compound; symmetry; functional; result
V3GaN; No. 63; DFT-r2SCAN; "closest V–N contact distance 1.99 angstrom; closest V–Ga contact distance 2.56 angstrom"
Ca2Pt3GaGe4; No. 115; DFT-r2SCAN; "closest Pt–Ge contact distance 2.45 angstrom; closest Ga–Ge contact distance 2.59 angstrom; closest Ca–Ge contact distance 3.21 angstrom"
C11H7AuIN; No. 2; r2SCAN+rVV10; "closest H–C contact distance 1.08 angstrom; closest N–C contact distance 1.16 angstrom; C–C nearest-neighbor distance 1.37 angstrom; closest Au–C contact distance 1.93 angstrom; closest Au–I contact distance 2.56 angstrom"
PuOsGeH2; No. 63; DFT-r2SCAN; "closest Os–H contact distance 1.73 angstrom; closest Pu–H contact distance 2.32 angstrom; closest Os–Ge contact distance 2.61 angstrom"
PbCd2MnO6; No. 14; r2SCAN+U; "closest Mn–O contact distance 1.91 angstrom; closest Pb–O contact distance 2.15 angstrom; closest Cd–O contact distance 2.25 angstrom"
ScHfV2O6; No. 1; r2SCAN+U; "closest V–O contact distance 1.99 angstrom; closest Hf–O contact distance 2.02 angstrom; closest Sc–O contact distance 2.03 angstrom"
Zr6In2N; No. 225; DFT-r2SCAN; "closest Zr–N contact distance 2.27 angstrom; closest Zr–In contact distance 3.18 angstrom"
K2CuMgCl5; No. 36; r2SCAN+rVV10; "closest Cu–Cl contact distance 2.21 angstrom; closest Mg–Cl contact distance 2.43 angstrom; closest K–Cl contact distance 3.02 angstrom"
KRuTeO6; P312; DFT-r2SCAN; "closest Te–O contact distance 1.94 angstrom; closest Ru–O contact distance 1.96 angstrom; closest K–O contact distance 2.74 angstrom"
BaCuTaSe4; P21/m; r2SCAN+rVV10; "closest Ta–Se contact distance 2.36 angstrom; closest Cu–Se contact distance 2.39 angstrom; closest Ba–Se contact distance 3.31 angstrom"
Nb4GeB2As; No. 187; DFT-r2SCAN; "closest Nb–B contact distance 2.27 angstrom; closest Nb–As contact distance 2.64 angstrom; closest Nb–Ge contact distance 2.72 angstrom"
Rh3PtGa4; No. 139; DFT-r2SCAN; "closest Rh–Ga contact distance 2.60 angstrom; closest Pt–Ga contact distance 2.64 angstrom"
Y5Ir4Cu; No. 123; DFT-r2SCAN; "closest Y–Ir contact distance 2.93 angstrom; closest Y–Cu contact distance 3.02 angstrom"
U2N3H; No. 12; DFT-r2SCAN; "closest U–N contact distance 2.20 angstrom; closest U–H contact distance 2.32 angstrom"
Tl3AlCr2Se6; C2/m; DFT-r2SCAN; "closest Al–Se contact distance 2.57 angstrom; closest Cr–Se contact distance 2.58 angstrom; closest Tl–Se contact distance 3.28 angstrom"
YRhPd2Ga4; No. 166; DFT-r2SCAN; "closest Pd–Ga contact distance 2.56 angstrom; closest Rh–Ga contact distance 2.59 angstrom; closest Y–Ga contact distance 3.00 angstrom"
Tl3CeSb2S6; C2/m; r2SCAN+rVV10; "closest Sb–S contact distance 2.74 angstrom; closest Ce–S contact distance 2.84 angstrom; closest Tl–S contact distance 3.16 angstrom"
Ti6Ga2C; No. 123; DFT-r2SCAN; "closest Ti–C contact distance 2.07 angstrom; Ti–Ti nearest-neighbor distance 2.79 angstrom; closest Ti–Ga contact distance 2.86 angstrom"
cubic CdMn7O12; -; r2SCAN+U; "closest Mn–O contact distance 1.93 angstrom; closest Cd–O contact distance 2.64 angstrom"
AcGaIO6; No. 149; DFT-r2SCAN; "closest Ga–O contact distance 1.99 angstrom; closest I–O contact distance 2.00 angstrom; closest Ac–O contact distance 2.55 angstrom"
MnTiTe4; No. 10; r2SCAN+rVV10; "closest Mn–Te contact distance 2.73 angstrom; closest Ti–Te contact distance 2.75 angstrom"
Na3Ba4Mg; No. 123; DFT-r2SCAN; "closest Ba–Mg contact distance 3.81 angstrom; closest Na–Ba contact distance 4.08 angstrom"
LaNi2SiH; No. 63; DFT-r2SCAN; "closest Ni–H contact distance 1.91 angstrom; closest Ni–Si contact distance 2.36 angstrom; closest La–H contact distance 2.64 angstrom"
ZrRh6Si4; No. 187; DFT-r2SCAN; "closest Rh–Si contact distance 2.36 angstrom; closest Zr–Rh contact distance 2.99 angstrom"